Simulation summary

| Crystal | Space group | Case | Functional | Result |
|---|---|---|---|---|
| tetragonal TaCo4Al5 | P4/mmm, #123 | - | r2SCAN meta-GGA | a 2.827 Å; c 15.38 Å; mass density 7.453 g/cm3; nearest-neighbor distance averaged over all atoms 2.484 Å; min. internuclear distance 2.443 Å |
| monoclinic ordered Cs0.5Rb0.5KPdTe2 | C2, #5 | - | HSE06 hybrid DFT | a 9.118 Å; b-axis length 10.74 Å; c 8.099 Å; mass density 4.772 g/cm3; nearest-neighbor distance averaged over all atoms 3.058 Å; average distance between Pd and its 4 nearest neighbours 2.659 Å |
| Zn4S3Te | R3m | Bi substituting for Te (site 2 of 2), 1 in 6 | r2SCAN meta-GGA | a 3.928 Å; c 77.93 Å; mean dopant-site bond length (CN = 4) 2.602 Å; relative change in mean atomic volume 0.082 % |
| triclinic ordered In0.4Al0.6P0.2As0.8 | P1, #1 | Si_P center, 1 of 4 replaced | r2SCAN meta-GGA | a 4.101 Å; b-axis length 5.828 Å; c 10.87 Å; mean dopant-site bond length (CN = 4) 2.473 Å; relative change in mean atomic volume 0.628 % |
| greenockite (CdS) | - | Zr_Cd center, 1 of 18 replaced | r2SCAN meta-GGA | a 4.176 Å; c 6.772 Å; mean dopant-site bond length (CN = 4) 2.542 Å; relative change in mean atomic volume 0.645 % |
| tetragonal KLaTi2O6 | P4/mmm, #123 | - | DFT (PBEsol) | a 3.887 Å; c 7.805 Å |
| La2Sn2O7 | Fd-3m | Re substituting for Sn, 1 in 8 | HSE06 hybrid DFT | a 10.68 Å; mean dopant-site bond length (CN = 6) 2.045 Å; relative change in mean atomic volume -0.472 % |
| hexagonal Ti5Sb3 | P63/mcm, #193 | W_Ti center (8-fold site), 1 of 20 replaced | r2SCAN meta-GGA | a 8.037 Å; c 5.420 Å; mean dopant-site bond length (CN = 8) 2.816 Å; relative change in mean atomic volume -0.184 % |
| tetragonal ordered W0.1Mo0.9 | P4/mmm, #123 | Ta_W center, 1 of 4 replaced | r2SCAN meta-GGA | a 3.157 Å; c 15.75 Å; mean dopant-site bond length (CN = 8) 2.752 Å; relative change in mean atomic volume 0.260 % |
| 1T-SiTe2 | P-3m1 | Al substituting for Si, 4.17% Al | r2SCAN+D3(BJ) | a 3.784 Å; c 6.732 Å; mean dopant-site bond length (CN = 6) 2.762 Å; relative change in mean atomic volume 0.010 % |
| CdHg4Se4Te | I-4m2 | - | r2SCAN meta-GGA | a 4.442 Å; c 31.08 Å; mass density 7.356 g/cm3; nearest-neighbor distance averaged over all atoms 2.697 Å; min. internuclear distance 2.668 Å |
| W2Ir9Pd | P4/mmm | - | r2SCAN meta-GGA | a 3.873 Å; c 11.57 Å |
| tetragonal SrAu2ZnGa | I-4m2, #119 | - | r2SCAN meta-GGA | a 4.369 Å; c 11.29 Å |
| trigonal Ca3Al3Si2TaO14 | P321, #150 | - | r2SCAN meta-GGA | a 8.021 Å; c 4.909 Å |
| rock-salt InAs | Fm-3m, #225 | Zr_In center, 1 of 16 replaced | DFT (PBEsol) | a 5.649 Å; mean dopant-site bond length (CN = 6) 2.762 Å; relative change in mean atomic volume -0.361 % |
| monoclinic Cs2TlAs | P21/m, #11 | Hg_Tl center, 12.5% Hg doping | r2SCAN meta-GGA | a 8.264 Å; b-axis length 5.077 Å; c 8.517 Å; mean dopant-site bond length (CN = 3) 2.951 Å; relative change in mean atomic volume -0.009 % |